First-principles data

At the PBE+D3(BJ) level, a freestanding sheet of TiS2 in P-3m1 (5 layers thick) shows a nearest-neighbor distance averaged over all atoms of 2.410 Å, a vertical height h between the lowest and highest atoms of 25.15 Å and an average interlayer spacing of 5.568 Å.
At the PBEsol level, the (110) surface of BTaO4 in I41/amd (6.6 Å film) shows a nearest-neighbor distance averaged over all atoms of 1.577 Å, a film thickness t from the outermost nuclear positions of 6.193 Å and a minimum interatomic distance of 1.468 Å.
At the PBE level, a (010)-oriented Ni2Ge surface in Pnma (5.8 Å thick film) shows a nearest-neighbor distance averaged over all atoms of 2.389 Å, a film thickness t from the outermost nuclear positions of 4.146 Å and a minimum interatomic distance of 2.360 Å.
According to PBE, the (100) surface of TaNbN in P4/nmm (6.3 Å film) has a nearest-neighbor distance averaged over all atoms of 2.116 Å, a film thickness t from the outermost nuclear positions of 4.886 Å and a minimum interatomic distance of 2.033 Å.
According to PBE, a (010)-oriented B27 TiSi surface (3.6 Å thick film) has a nearest-neighbor distance averaged over all atoms of 2.489 Å, a film thickness t from the outermost nuclear positions of 2.116 Å and a minimum interatomic distance of 2.399 Å.
At the rev-vdW-DF2 level, a freestanding sheet of PbBr2 in P63mc (2 layers thick) shows a nearest-neighbor distance averaged over all atoms of 3.057 Å, a vertical height h between the lowest and highest atoms of 9.760 Å and an average interlayer spacing of 6.367 Å.
At the PBE level, a (11-20)-oriented CoVP2 surface in P63/mmc (6.6 Å thick film) shows a nearest-neighbor distance averaged over all atoms of 2.213 Å, a film thickness t from the outermost nuclear positions of 5.535 Å and a minimum interatomic distance of 2.130 Å.
According to PBEsol, a (110)-oriented CrCo2Al surface in Fm-3m (4.0 Å thick film) has a nearest-neighbor distance averaged over all atoms of 2.284 Å, a film thickness t from the outermost nuclear positions of 2.534 Å and a minimum interatomic distance of 2.217 Å.